formula, symmetry, method, result
NaAgPbF6 (sodium silver lead fluoride), P4_2nm, r²SCAN, me* in the ab plane 0.75 m0; conduction-band effective mass along c 0.70 m0
avogadrite (potassium tetrafluoroborate), Pnma, r²SCAN, electron m* (∥ b) 0.60 m0; electron effective mass along the a axis 0.61 m0; conduction-band effective mass along c 0.61 m0
Ba3YRhO6, R-3c, r²SCAN, me* in the ab plane 4.0 m0; conduction-band effective mass along c 1.9 m0
Mg2GeSe4, I-42m, r2SCAN+rVV10, me* in the ab plane 0.59 m0; conduction-band effective mass along c 0.47 m0
C2H10Co2F4N2O6P2, C2/c, r2SCAN+rVV10, electron mass 19° off the [101] direction 23 m0
Y4MnSe7 (yttrium manganese selenide), Cm, r2SCAN+rVV10, electron m* (∥ b) 0.32 m0; me* (6° from [100]) 0.69 m0; effective mass of electrons at an angle of 6° to the normal of the ab plane 2.4 m0
CuScSe2 (copper scandium selenide), C2/m, r²SCAN, me* (2° from [001]) 0.58 m0; electron m* (∥ b) 1.1 m0; mn* at 2° to the bc-plane normal 3.8 m0
BaAu2SnSe3S, P1, r2SCAN+rVV10, electron mass 4° off the [101] direction 0.30 m0; electron mass 5° off the [110] direction 0.46 m0; electron mass 6° off the [011] direction 0.53 m0